Calculated properties

Si(100)-(2×1):H with one H per dimer atom, etch step (*Si)2(*SiH)CF + HF(g) → (*Si)(*SiH)CHF + *SiF (HF breaking the C-Si back bond; C in place of the reacting Si atom), 1.18 nm² cell
functional: r²SCAN+rVV10
r(C–H) (newly formed bond, product): 1.08 Å
r(Si–F) (newly formed bond, product): 1.63 Å